Ge2Si (I-4m2), -1% biaxial strain in the (001) plane
functional: GFN1-xTB (tight binding)
mean atomic volume: 23.3 Å^3/atom